Relaxed structures from a DFT study of In on Ga's site at the threading edge (a-type) dislocation in GaN (P63mc)

They can include metastable forms and reference structures, such as a clean host or a free molecule. Learned potentials proposed many of the starting structures, and made any amorphous part.

The defect in the dipole's cell (Ga339InN340), relaxed in r2SCAN:
680
Lattice="27.1075 0 -0.0001 1.6682 27.6389 -0.0003 0 0 10.3674" pbc="T T T"
Ga 19.498 0.196 0.002
Ga 16.137 0.269 0
Ga 22.869 0.257 0.001
Ga 26.264 0.402 0.001
Ga 12.734 0.466 0
Ga 2.56 0.568 0
Ga 5.957 0.698 0
Ga 9.329 0.658 0
Ga 7.649 3.454 -0.001
Ga 22.626 16.692 -0.001
Ga 1.449 17.24 0
Ga 4.507 17.38 -0.001
Ga 23.842 19.754 0.008
Ga 15.409 19.938 -0.001
Ga 26.866 19.953 0.004
Ga 2.87 20.094 0.001
Ga 6.025 20.171 0
Ga 9.185 20.171 -0.001
Ga 21.388 22.392 0.024
Ga 24.787 22.563 0.005
Ga 28.14 22.737 0
Ga 4.341 22.86 -0.001
Ga 19.461 25.113 0.009
Ga 22.9 25.154 0.008
Ga 16.028 25.326 0.003
Ga 26.316 25.31 0.003
Ga 2.599 25.474 0.001
Ga 12.637 25.52 -0.001
Ga 5.961 25.596 0
Ga 9.294 25.616 -0.001
Ga 21.084 19.213 0.123
N 18.022 8.415 1.946
N 21.157 8.381 1.946
N 24.295 8.443 1.946
N 14.923 8.542 1.945
N 27.398 8.594 1.944
N 3.309 8.817 1.933
N 11.902 8.755 1.939
N 6.123 9.207 1.885
N 9.081 9.157 1.892
N 19.617 11.166 1.937
N 22.686 11.181 1.937
N 16.571 11.281 1.937
N 25.726 11.329 1.939
N 13.58 11.502 1.937
N 1.613 11.556 1.937
N 4.549 11.842 1.921
N 10.652 11.799 1.923
N 7.609 11.94 1.917
N 21.147 13.915 1.925
N 18.121 13.998 1.926
N 24.154 14.056 1.932
N 15.15 14.25 1.935
N 27.131 14.303 1.938
N 3.006 14.537 1.934
N 12.182 14.503 1.934
N 6.059 14.663 1.932
N 9.144 14.652 1.932
N 19.648 16.657 1.903
N 22.605 16.754 1.92
N 16.708 16.979 1.932
N 25.545 17.047 1.938
N 13.734 17.233 1.937
N 1.44 17.258 1.941
N 4.501 17.39 1.94
N 7.6 17.432 1.94
N 10.691 17.381 1.939
N 21.054 19.522 1.932
N 18.328 19.627 1.881
N 23.864 19.787 1.937
N 15.383 19.955 1.938
N 26.879 19.964 1.943
N 2.875 20.095 1.946
N 12.311 20.099 1.943
N 6.024 20.169 1.946
N 9.181 20.171 1.946
N 17.51 22.54 1.939
N 16.145 0.24 1.968
N 19.501 0.169 1.969
N 22.87 0.23 1.966
N 12.737 0.437 1.967
N 26.262 0.368 1.964
N 2.558 0.535 1.965
N 9.33 0.637 1.971
N 5.957 0.676 1.97
N 17.852 2.911 1.962
N 21.167 2.894 1.961
N 14.513 3.018 1.964
N 24.504 2.966 1.961
N 0.77 3.103 1.962
N 11.111 3.22 1.969
N 4.186 3.286 1.967
N 7.65 3.443 1.981
N 19.534 5.622 1.956
N 22.795 5.639 1.955
N 16.271 5.685 1.958
N 26.08 5.733 1.957
N 12.97 5.83 1.963
N 2.298 5.896 1.96
N 9.569 6.102 1.974
N 5.715 6.168 1.971
N 21.407 22.393 1.959
N 24.799 22.542 1.967
N 14.18 22.733 1.959
N 28.148 22.717 1.958
N 4.342 22.842 1.956
N 7.619 22.895 1.956
N 10.889 22.859 1.956
N 19.48 25.078 1.98
N 22.909 25.134 1.976
N 16.025 25.306 1.968
N 26.318 25.279 1.966
N 2.598 25.444 1.962
N 12.636 25.498 1.964
N 5.959 25.572 1.962
N 9.292 25.596 1.963
In 19.427 21.419 2.485
Ga 19.503 2.021 2.592
Ga 16.164 2.092 2.592
Ga 22.85 2.073 2.593
Ga 26.22 2.203 2.593
Ga 12.774 2.281 2.594
Ga 2.514 2.374 2.595
Ga 5.941 2.536 2.597
Ga 9.349 2.496 2.598
Ga 21.167 4.736 2.591
Ga 17.887 4.753 2.591
Ga 24.459 4.804 2.59
Ga 0.675 4.937 2.59
Ga 14.588 4.86 2.591
Ga 4.07 5.125 2.594
Ga 11.215 5.06 2.597
Ga 7.669 5.308 2.635
Ga 16.428 7.523 2.592
Ga 19.578 7.461 2.591
Ga 22.744 7.477 2.591
Ga 25.899 7.568 2.591
Ga 1.896 7.716 2.592
Ga 13.325 7.658 2.593
Ga 4.899 7.925 2.59
Ga 10.307 7.872 2.595
Ga 18.061 10.249 2.59
Ga 21.155 10.213 2.59
Ga 24.248 10.276 2.591
Ga 15.007 10.381 2.59
Ga 27.297 10.433 2.59
Ga 12.013 10.6 2.587
Ga 3.182 10.655 2.586
Ga 6.099 10.991 2.585
Ga 9.097 10.955 2.587
Ga 19.612 12.986 2.586
Ga 22.686 13.001 2.588
Ga 16.567 13.11 2.586
Ga 25.714 13.163 2.588
Ga 13.589 13.347 2.586
Ga 1.589 13.398 2.587
Ga 10.626 13.615 2.588
Ga 4.564 13.651 2.588
Ga 7.6 13.739 2.588
Ga 21.147 15.716 2.583
Ga 18.093 15.81 2.578
Ga 24.158 15.878 2.584
Ga 15.147 16.092 2.584
Ga 27.114 16.146 2.588
Ga 12.173 16.334 2.588
Ga 3.006 16.363 2.59
Ga 6.061 16.481 2.59
Ga 9.134 16.471 2.589
Ga 19.639 18.442 2.555
Ga 22.543 18.569 2.576
Ga 16.782 18.824 2.584
Ga 25.437 18.888 2.591
Ga 1.362 19.091 2.591
Ga 13.806 19.073 2.587
Ga 4.469 19.219 2.59
Ga 10.729 19.211 2.589
Ga 7.604 19.26 2.589
Ga 23.176 21.538 2.595
Ga 15.8 21.761 2.575
Ga 26.536 21.771 2.587
Ga 2.727 21.92 2.587
Ga 12.499 21.924 2.584
Ga 5.993 21.999 2.588
Ga 9.243 22.002 2.587
Ga 21.227 24.225 2.598
Ga 17.684 24.345 2.585
Ga 24.657 24.371 2.593
Ga 28.054 24.544 2.591
Ga 14.285 24.566 2.586
Ga 4.306 24.676 2.59
Ga 7.629 24.731 2.59
Ga 10.941 24.696 2.589
Ga 19.479 26.954 2.59
Ga 22.868 26.981 2.596
Ga 16.069 27.145 2.592
Ga 26.265 27.115 2.594
Ga 2.559 27.278 2.593
Ga 12.666 27.343 2.592
Ga 5.95 27.416 2.592
Ga 9.304 27.443 2.592
Ga 7.588 8.449 2.717
N 17.89 4.768 4.549
N 21.168 4.75 4.548
N 24.455 4.82 4.548
N 0.667 4.957 4.549
N 16.436 7.52 4.537
N 19.58 7.462 4.538
N 22.742 7.479 4.538
N 13.342 7.647 4.533
N 25.89 7.565 4.535
N 1.874 7.704 4.53
N 10.339 7.846 4.525
N 4.859 7.898 4.519
N 7.582 8.153 4.511
N 18.056 10.238 4.531
N 21.155 10.206 4.532
N 24.252 10.265 4.532
N 14.999 10.364 4.531
N 27.304 10.413 4.531
N 3.189 10.636 4.526
N 12.004 10.579 4.529
N 9.081 10.909 4.507
N 6.112 10.95 4.502
N 19.606 12.973 4.523
N 22.692 12.987 4.525
N 16.553 13.093 4.525
N 25.733 13.137 4.527
N 13.575 13.327 4.529
N 1.605 13.375 4.529
N 4.578 13.628 4.521
N 10.61 13.59 4.522
N 7.599 13.718 4.517
N 21.146 15.699 4.511
N 18.084 15.795 4.51
N 24.186 15.839 4.516
N 15.148 16.081 4.527
N 27.127 16.123 4.531
N 3.017 16.346 4.531
N 12.165 16.315 4.529
N 6.065 16.468 4.529
N 9.131 16.457 4.529
N 19.646 18.435 4.473
N 22.602 18.485 4.485
N 16.832 18.832 4.528
N 25.436 18.864 4.532
N 1.361 19.079 4.538
N 13.822 19.057 4.534
N 4.469 19.213 4.538
N 10.734 19.203 4.537
N 7.605 19.256 4.538
N 12.51 21.931 4.548
N 5.992 22.01 4.547
N 9.247 22.01 4.547
N 19.505 2.042 4.556
N 16.161 2.118 4.557
N 22.848 2.091 4.555
N 26.218 2.232 4.554
N 12.772 2.311 4.56
N 2.513 2.406 4.558
N 9.345 2.52 4.568
N 5.942 2.559 4.568
N 14.592 4.878 4.552
N 4.063 5.15 4.558
N 11.218 5.085 4.561
N 7.66 5.32 4.593
N 23.123 21.524 4.577
N 15.821 21.77 4.554
N 26.515 21.779 4.557
N 2.72 21.931 4.55
N 21.175 24.195 4.579
N 17.698 24.383 4.56
N 24.641 24.391 4.561
N 14.287 24.592 4.554
N 28.048 24.57 4.555
N 4.305 24.699 4.553
N 10.942 24.715 4.553
N 7.63 24.751 4.553
N 19.477 26.984 4.562
N 22.857 26.985 4.565
N 26.262 27.142 4.557
N 16.067 27.174 4.56
N 2.559 27.31 4.556
N 5.951 27.443 4.558
N 12.662 27.371 4.559
N 9.303 27.467 4.559
N 19.272 21.491 4.683
Ga 19.498 0.194 5.185
Ga 22.865 0.249 5.186
Ga 16.137 0.271 5.184
Ga 26.262 0.399 5.185
Ga 12.735 0.465 5.184
Ga 2.559 0.567 5.184
Ga 5.957 0.698 5.184
Ga 9.329 0.658 5.184
Ga 17.851 2.931 5.182
Ga 21.168 2.914 5.182
Ga 14.511 3.044 5.181
Ga 24.503 2.989 5.182
Ga 0.769 3.132 5.181
Ga 4.186 3.32 5.18
Ga 11.109 3.25 5.182
Ga 7.649 3.453 5.183
Ga 19.536 5.631 5.18
Ga 22.794 5.65 5.179
Ga 16.275 5.693 5.178
Ga 26.075 5.744 5.176
Ga 12.976 5.84 5.174
Ga 2.291 5.907 5.171
Ga 9.566 6.124 5.171
Ga 5.718 6.199 5.168
Ga 18.023 8.409 5.181
Ga 21.157 8.378 5.181
Ga 24.295 8.436 5.18
Ga 14.926 8.529 5.182
Ga 27.394 8.579 5.18
Ga 11.909 8.734 5.181
Ga 3.299 8.795 5.178
Ga 9.045 9.099 5.162
Ga 6.149 9.151 5.157
Ga 19.613 11.154 5.181
Ga 22.689 11.168 5.182
Ga 16.561 11.266 5.181
Ga 25.737 11.308 5.181
Ga 1.622 11.533 5.178
Ga 13.57 11.483 5.178
Ga 4.567 11.814 5.174
Ga 10.631 11.771 5.175
Ga 7.607 11.915 5.173
Ga 21.145 13.898 5.18
Ga 18.109 13.984 5.179
Ga 24.174 14.023 5.181
Ga 15.138 14.237 5.177
Ga 27.148 14.279 5.179
Ga 3.023 14.516 5.18
Ga 12.166 14.482 5.179
Ga 6.066 14.648 5.179
Ga 9.137 14.636 5.179
Ga 19.633 16.647 5.175
Ga 22.633 16.687 5.181
Ga 16.716 16.987 5.173
Ga 25.557 17.023 5.181
Ga 1.449 17.24 5.184
Ga 13.731 17.217 5.18
Ga 4.507 17.38 5.183
Ga 7.601 17.424 5.182
Ga 10.689 17.369 5.182
Ga 18.425 19.72 5.197
Ga 23.843 19.754 5.19
Ga 15.422 19.946 5.178
Ga 26.865 19.953 5.186
Ga 2.871 20.094 5.185
Ga 12.33 20.092 5.182
Ga 6.026 20.171 5.183
Ga 9.188 20.171 5.183
Ga 17.594 22.541 5.198
Ga 24.758 22.554 5.193
Ga 14.203 22.748 5.179
Ga 28.135 22.736 5.185
Ga 4.34 22.859 5.183
Ga 7.622 22.908 5.182
Ga 10.899 22.872 5.181
Ga 19.458 25.121 5.186
Ga 22.882 25.125 5.193
Ga 16.029 25.324 5.184
Ga 26.31 25.304 5.188
Ga 2.597 25.473 5.185
Ga 12.638 25.519 5.183
Ga 5.961 25.595 5.183
Ga 9.294 25.615 5.183
Ga 21.11 19.192 5.313
Ga 21.166 22.334 5.272
N 26.259 0.364 7.148
N 2.557 0.534 7.149
N 17.852 2.911 7.146
N 21.166 2.893 7.145
N 14.513 3.019 7.148
N 24.502 2.963 7.145
N 0.769 3.101 7.145
N 19.534 5.622 7.139
N 22.795 5.638 7.139
N 16.271 5.685 7.142
N 26.079 5.731 7.14
N 12.97 5.831 7.146
N 2.298 5.895 7.144
N 18.022 8.416 7.13
N 21.157 8.382 7.13
N 24.295 8.442 7.129
N 14.923 8.543 7.129
N 27.399 8.592 7.127
N 3.309 8.817 7.117
N 11.903 8.757 7.122
N 6.124 9.207 7.069
N 9.081 9.157 7.076
N 19.617 11.167 7.12
N 22.685 11.181 7.121
N 16.572 11.284 7.121
N 25.727 11.326 7.122
N 13.582 11.506 7.121
N 1.613 11.555 7.12
N 4.549 11.842 7.104
N 10.653 11.8 7.107
N 7.609 11.94 7.101
N 21.145 13.919 7.109
N 18.124 14.007 7.111
N 24.159 14.046 7.115
N 15.155 14.259 7.119
N 27.133 14.302 7.122
N 3.007 14.537 7.118
N 12.184 14.505 7.117
N 6.06 14.663 7.115
N 9.145 14.652 7.115
N 19.648 16.686 7.091
N 22.619 16.73 7.102
N 16.723 17.001 7.111
N 25.549 17.044 7.122
N 13.739 17.236 7.121
N 1.442 17.258 7.124
N 4.502 17.391 7.124
N 7.601 17.432 7.123
N 10.694 17.381 7.123
N 21.11 19.482 7.106
N 18.375 19.738 7.123
N 23.873 19.776 7.121
N 15.395 19.958 7.116
N 26.882 19.963 7.126
N 2.876 20.095 7.129
N 12.318 20.098 7.127
N 6.026 20.169 7.13
N 9.184 20.171 7.129
N 14.188 22.734 7.139
N 28.139 22.714 7.143
N 4.34 22.842 7.14
N 7.619 22.894 7.139
N 10.892 22.859 7.139
N 16.031 25.297 7.15
N 2.595 25.442 7.146
N 12.637 25.497 7.148
N 5.958 25.571 7.146
N 9.293 25.595 7.147
N 16.143 0.243 7.152
N 19.499 0.169 7.152
N 22.863 0.221 7.15
N 12.739 0.434 7.151
N 9.331 0.636 7.154
N 5.957 0.675 7.154
N 11.111 3.219 7.153
N 4.186 3.286 7.151
N 7.65 3.443 7.165
N 9.569 6.102 7.158
N 5.714 6.167 7.155
N 21.207 22.324 7.22
N 17.566 22.519 7.164
N 24.764 22.53 7.154
N 19.466 25.095 7.159
N 22.882 25.105 7.16
N 26.308 25.271 7.15
Ga 19.673 18.487 7.746
Ga 23.111 21.507 7.747
Ga 19.504 2.021 7.776
Ga 16.163 2.094 7.776
Ga 22.846 2.067 7.775
Ga 26.218 2.201 7.776
Ga 12.775 2.28 7.778
Ga 2.513 2.373 7.778
Ga 5.941 2.536 7.781
Ga 9.349 2.496 7.782
Ga 21.167 4.735 7.774
Ga 17.887 4.753 7.774
Ga 24.458 4.802 7.774
Ga 0.674 4.936 7.774
Ga 14.587 4.86 7.775
Ga 4.07 5.125 7.778
Ga 11.215 5.06 7.78
Ga 7.669 5.308 7.818
Ga 16.428 7.524 7.776
Ga 19.578 7.461 7.775
Ga 22.744 7.477 7.775
Ga 25.899 7.567 7.775
Ga 1.896 7.715 7.775
Ga 13.325 7.659 7.777
Ga 4.899 7.925 7.774
Ga 10.308 7.872 7.778
Ga 18.061 10.25 7.774
Ga 21.154 10.214 7.774
Ga 24.247 10.276 7.775
Ga 15.008 10.384 7.774
Ga 27.298 10.431 7.774
Ga 12.015 10.602 7.771
Ga 3.183 10.655 7.77
Ga 6.1 10.991 7.769
Ga 9.098 10.955 7.771
Ga 19.612 12.988 7.77
Ga 22.684 13.002 7.771
Ga 16.57 13.116 7.769
Ga 25.717 13.158 7.772
Ga 1.591 13.397 7.77
Ga 13.593 13.352 7.769
Ga 10.627 13.616 7.772
Ga 4.565 13.651 7.772
Ga 7.601 13.739 7.772
Ga 21.143 15.722 7.763
Ga 18.1 15.823 7.762
Ga 24.168 15.865 7.769
Ga 15.159 16.104 7.766
Ga 27.118 16.144 7.771
Ga 12.177 16.335 7.772
Ga 3.008 16.363 7.773
Ga 6.062 16.481 7.773
Ga 9.136 16.472 7.773
Ga 22.569 18.538 7.761
Ga 16.806 18.844 7.76
Ga 25.444 18.886 7.774
Ga 1.365 19.091 7.774
Ga 13.816 19.074 7.771
Ga 4.47 19.219 7.773
Ga 10.733 19.212 7.772
Ga 7.605 19.261 7.773
Ga 19.195 21.445 7.788
Ga 15.795 21.758 7.762
Ga 26.52 21.768 7.764
Ga 2.723 21.92 7.77
Ga 12.502 21.924 7.767
Ga 5.993 21.999 7.771
Ga 9.245 22.002 7.771
Ga 21.178 24.197 7.773
Ga 17.695 24.355 7.775
Ga 24.641 24.36 7.773
Ga 28.049 24.541 7.774
Ga 14.287 24.566 7.772
Ga 4.305 24.675 7.773
Ga 7.629 24.731 7.773
Ga 10.942 24.695 7.773
Ga 19.477 26.96 7.777
Ga 22.858 26.964 7.773
Ga 16.07 27.141 7.775
Ga 26.261 27.109 7.776
Ga 2.558 27.276 7.776
Ga 12.666 27.342 7.776
Ga 5.949 27.415 7.776
Ga 9.304 27.443 7.776
Ga 7.588 8.449 7.901
N 19.505 2.043 9.74
N 16.162 2.117 9.741
N 22.849 2.096 9.737
N 26.219 2.234 9.737
N 12.772 2.311 9.743
N 2.514 2.406 9.742
N 17.89 4.768 9.733
N 21.168 4.751 9.732
N 24.456 4.822 9.731
N 14.592 4.878 9.735
N 0.667 4.958 9.732
N 11.217 5.084 9.744
N 4.064 5.15 9.742
N 16.436 7.52 9.721
N 19.58 7.462 9.722
N 22.742 7.48 9.722
N 13.342 7.646 9.717
N 25.89 7.566 9.719
N 1.874 7.705 9.714
N 10.338 7.845 9.708
N 4.859 7.898 9.702
N 7.581 8.153 9.694
N 18.056 10.238 9.715
N 21.155 10.206 9.715
N 24.252 10.265 9.715
N 14.999 10.363 9.714
N 27.303 10.414 9.715
N 3.189 10.636 9.709
N 12.003 10.578 9.712
N 9.08 10.908 9.69
N 6.112 10.95 9.686
N 19.606 12.972 9.706
N 22.693 12.987 9.708
N 16.551 13.091 9.707
N 25.731 13.139 9.711
N 13.572 13.325 9.711
N 1.605 13.376 9.713
N 4.578 13.628 9.705
N 10.608 13.59 9.706
N 7.598 13.717 9.701
N 21.146 15.697 9.692
N 18.078 15.791 9.693
N 24.182 15.844 9.703
N 15.14 16.073 9.708
N 27.125 16.124 9.715
N 3.017 16.346 9.714
N 12.162 16.313 9.713
N 6.064 16.468 9.713
N 9.129 16.457 9.712
N 19.642 18.422 9.655
N 22.588 18.497 9.683
N 16.793 18.805 9.691
N 25.433 18.867 9.717
N 1.36 19.079 9.722
N 13.811 19.054 9.717
N 4.468 19.213 9.722
N 10.729 19.202 9.72
N 7.604 19.256 9.721
N 23.142 21.535 9.735
N 15.79 21.762 9.729
N 26.52 21.779 9.736
N 2.72 21.931 9.733
N 12.502 21.931 9.731
N 5.992 22.009 9.731
N 9.245 22.01 9.73
N 17.697 24.389 9.742
N 24.646 24.396 9.744
N 14.286 24.592 9.739
N 28.05 24.571 9.738
N 4.306 24.699 9.737
N 10.941 24.716 9.737
N 7.629 24.751 9.736
N 19.479 26.98 9.749
N 22.862 26.998 9.743
N 26.264 27.145 9.74
N 16.066 27.175 9.742
N 2.56 27.311 9.739
N 5.952 27.443 9.742
N 12.662 27.371 9.743
N 9.302 27.467 9.743
N 9.345 2.52 9.752
N 5.942 2.559 9.751
N 7.66 5.32 9.776
N 19.169 21.451 9.77
N 21.196 24.225 9.751
Ga 9.045 9.098 10.345
Ga 6.149 9.151 10.34
Ga 18.378 19.683 10.338
Ga 17.851 2.931 10.366
Ga 21.168 2.915 10.366
Ga 14.511 3.043 10.365
Ga 24.504 2.991 10.365
Ga 0.769 3.133 10.364
Ga 4.186 3.321 10.364
Ga 11.109 3.25 10.365
Ga 19.536 5.632 10.363
Ga 16.275 5.693 10.362
Ga 22.795 5.65 10.363
Ga 26.075 5.745 10.36
Ga 12.976 5.839 10.358
Ga 2.291 5.907 10.354
Ga 9.566 6.123 10.354
Ga 5.719 6.2 10.351
Ga 18.023 8.409 10.365
Ga 21.157 8.378 10.364
Ga 24.295 8.436 10.364
Ga 14.926 8.528 10.365
Ga 27.394 8.579 10.364
Ga 11.909 8.733 10.364
Ga 3.299 8.795 10.361
Ga 19.613 11.153 10.364
Ga 22.69 11.168 10.365
Ga 16.561 11.265 10.364
Ga 25.736 11.309 10.365
Ga 1.622 11.533 10.362
Ga 13.569 11.481 10.362
Ga 4.567 11.814 10.358
Ga 10.63 11.77 10.358
Ga 7.606 11.915 10.356
Ga 21.146 13.897 10.363
Ga 18.106 13.981 10.361
Ga 24.172 14.026 10.365
Ga 15.134 14.232 10.36
Ga 27.148 14.28 10.363
Ga 3.022 14.516 10.364
Ga 12.164 14.481 10.362
Ga 6.065 14.647 10.363
Ga 9.136 14.636 10.363
Ga 19.63 16.638 10.353
Ga 16.705 16.975 10.36
Ga 25.556 17.024 10.365
Ga 13.728 17.214 10.363
Ga 7.6 17.424 10.366
Ga 10.687 17.368 10.366
Ga 12.323 20.092 10.366
Ga 17.554 22.536 10.359
Ga 14.191 22.747 10.366
Ga 7.621 22.909 10.366
Ga 10.894 22.873 10.365
